Calculated properties

an interstitial N2 molecule in amorphous InGaZnO4 (cooled at 3 K/ps), at a site beside a void where it rests at charge 0 as an N2 molecule, with N bonded to no metal, and N bonded to no metal, Fermi level at the conduction band minimum, against N2 gas / r2SCAN (remark: a learned potential made the glass; not checked against measurements; without dispersion; one site in one model; includes a lasting rearrangement of the glass) / formation energy at charge 0: 0.67 eV
bare Cu(111), reaction Ru(EtCp)2 → Ru(EtCp)* + EtCp* (Ru(EtCp)2 = bis(ethylcyclopentadienyl)ruthenium) at a full inhibitor layer of pyrrole (bound by pyrrole → C4H4N* + ½ H2; 4.0 per nm²), 1.48 nm² cell, gas at 10 Pa / transition-state theory on optB88-vdW//r2SCAN+rVV10 (remark: not checked against measurements; from a constrained structure, not a true saddle; the final products' energy is unknown; the inhibitors move aside, over an unknown barrier; with estimated vibrations) / log10 of the net rate per site in s⁻¹ at 150 °C, ignoring competing reactions: -29.4 / log10 of the net rate per site in s⁻¹ at 250 °C, ignoring competing reactions: -23.8 / log10 of the net rate per site in s⁻¹ at 350 °C, ignoring competing reactions: -20.0
Cu adatom on free-standing monolayer 2H-MoTe2 / dielectric-dependent range-separated hybrid r2SCAN (remark: the same atoms are lower as another defect; such values missed their lab check) / donor level (0/+) above E_v: 1.08 eV / donor level (0/+) below E_c: 0.82 eV / vacuum-referenced (+1/0) charge transition level: -4.32 eV
monoclinic ZrO2(-111) hydroxylated to 4.5 bridged OH groups/nm², N atom (in C6H18N3Zr; bonded to 2 C and Zr, and to Zr of the surface; one of 2 alike) of the adsorbed product of the step O-H* + Zr(NMe2)4 → O-Zr(NMe2)3* + HNMe2, coverage 0.75 per nm² / r2SCAN ΔSCF on r2SCAN+rVV10 geometries (remark: not checked against measurements; the product may have lower forms) / ΔBE(N 1s) relative to N bound to 2 C and Zr in Zr(NMe2)4(g): -0.24 eV / initial-state term of the N 1s BE shift against N bonded to 2 C and Zr in tetrakis(dimethylamido)zirconium(IV) vapour: 0.79 eV / final-state (screening) part of the N 1s shift (relative to N bonded to 2 C and Zr in gaseous Zr(NMe2)4): -1.03 eV
ferroelectric Pca2_1 Hf0.5Zr0.5O2(001) film sandwiched between Mo(110) electrodes under short-circuit conditions, 8 cation planes thick, ordered alloy, bcc Mo strained to fit the film, abrupt single-domain model, polarization counted from cubic fluorite, with 1/2 O added for each outermost cation at its top interface, polarized away from the top interface / LDA on r2SCAN+rVV10 geometries (remark: the same calculation in HSE06 missed its lab check) / electron injection barrier at the electrode from which the polarization points away: 1.13 eV / electron Schottky barrier height with polarization pointing toward the interface: 1.10 eV / Schottky barrier for holes Φ_Bp (P away from the contact): 2.85 eV / depth of the valence-band maximum below the electrode Fermi level (P toward the interface): 2.88 eV
amorphous In-Ga-Zn oxide (In:Ga:Zn = 1:1:2), In atom (with a share of the trapped electrons; neighbours O at 2.07, 2.10 and 2.30 Å; nearest metal In at 2.78 Å; 3.05 Å from the defect) at an O vacancy holding one H (charge -1; as H on metal; the missing O was bonded to 3 In and 1 Zn; nearest metals Zn at 1.9 Å, In at 2.2 Å, In at 2.6 Å, In at 3.1 Å and Zn at 3.7 Å) / r2SCAN (remark: such values missed their lab check, which had only other elements; a learned potential made the glass; metals trap two of the electrons, and in HSE06 such forms are almost never as stable as charge +1; includes a lasting rearrangement of the glass) / C_Q(¹¹⁵In): -459 MHz / EFG asymmetry parameter η: 0.74
wurtzite-type Al0.67Sc0.33N doped with calcium on 2.08% of the cation sites and oxygen on 2.08% of the anion sites, stress-free, one quasi-random Al31Sc16CaN47O cell / PBEsol (remark: not checked against measurements) / unit-cell edge length a: 3.285 Å / c-axis lattice parameter: 4.963 Å
an adlayer of NH on N/Ti-terminated TiN(100), 1.07 nm² cell / optB88-vdW//rev-vdW-DF2 (remark: not checked against measurements; the surface itself rearranges; may be far too high, as forms that rebuild the surface were set aside) / mean formation energy per adsorbate at 7.5 per nm², against NH3(g) and H2(g): 0.78 eV
H-transfer step from adsorbed CHCCHC to the Ru(10-15) surface, CHCCHC* → CCHCC* + H* / harmonic transition-state theory on r2SCAN+rVV10//rev-vdW-DF2 (remark: the same calculation in rev-vdW-DF2 missed its lab check on barriers) / 200 °C forward rate constant, log10(k/s⁻¹): 6.8 / 300 °C forward rate constant, log10(k/s⁻¹): 8.0 / 400 °C forward rate constant, log10(k/s⁻¹): 8.9 / 300 °C reverse rate constant per site at unit coverages, log10(k/s⁻¹): 5.4
α-quartz silicon dioxide, Tc dopant on a Si site, charge +2, spin 1/2, about C2 symmetry, nucleus: Si with 4 O at 1.58 to 1.73 Å, 3.26 Å from the atom with the most spin, mean of 2 alike / r2SCAN on HSE06 geometries / N↑ − N↓ in the atom's Voronoi cell: 0.005 electrons
a free-standing (100) film of 2 cation layers cut from antipolar orthorhombic (Pbca) Hf0.5Zr0.5O2, indexed on a 10.0 × 5.2 × 5.1 Å cell, Hf and Zr in alternate planes, bare / HSE06 on r2SCAN+rVV10 geometries (remark: this method missed its lab check; the k-mesh can miss a band edge) / bulk-referenced ionization potential (average of the two surfaces): 8.15 eV
amorphous multicomponent oxide with In, Ga and Zn cations in a mole ratio of 5:1:6, Zn atom (neighbours O at 1.96, 1.97, 1.98 and 2.11 Å; H at 1.74 Å; nearest metal Zn at 2.90 Å; 1.74 Å from the defect) at interstitial H (charge 0; as H on metal; nearest metals Zn at 1.7 Å, In at 2.5 Å, Zn at 3.1 Å, In at 3.1 Å and In at 3.3 Å) / HSE06 on r2SCAN geometries (remark: a learned potential made the glass; the structure isn't a minimum in HSE06; this form is never the stable one in HSE06) / s-projected atomic spin population (PAW sphere): -0.018 electrons / p-orbital spin population in the atom's PAW sphere: -0.003 electrons / local d spin magnetization in the PAW sphere: 0.071 electrons
interstitial N at the Σ9 (221)[1-10] symmetric tilt grain boundary in CsCl-type NiAl, one solute atom per 0.74 nm² / r2SCAN (remark: not checked against measurements) / ground-state-site segregation energy from an interstitial site in bulk NiAl (negative if energetically favourable): -1.35 eV
p(2×2) asymmetric-dimer reconstruction of clean Si(100), surface Si atom (bonded to 3 Si, and to Hf of the adsorbate; 0.1 Å below the adsorbate-free surface's top heavy atom; one of 2 alike) beside intact adsorbed HfCl4, coverage 0.85 per nm² / HSE06 ΔSCF on r2SCAN+rVV10 geometries (remark: its lab check passed, but had no case like this; at best metastable, as a reacted form is lower) / Si 2p3/2 core-electron binding energy (CEBE) from the adsorbate-free substrate's vacuum level on a scale anchored to one measured line: 103.91 eV / Si 2p3/2 chemical shift referenced to the substrate's own Si 2p3/2 line: -0.38 eV
CHC surface species on an Al3Ta(110) slab with aluminum termination / rev-vdW-DF2 / sum of net atomic Bader charges over the adsorbate: -1.97 e / ΔΦ upon adsorption (1 adsorbate per 1.4 nm²): -0.10 eV / highest unscaled harmonic adsorbate frequency ω_max: 3053 cm-1
Ge–H oxidation reaction between the germanium model cluster Ge(GeH3)(OH)2-H and H2O2 in water, 3 further explicit waters, etchant at 1 mol/L, one-step oxidation / ωB97M-V/C-PCM//B3LYP-D4 (remark: this method missed its lab check) / Gibbs free energy of the reactant complex relative to the separated reactants at 25 °C: 14.8 kJ/mol / G_rel of the product complex (25 °C, reference: infinitely separated reactants): -364.9 kJ/mol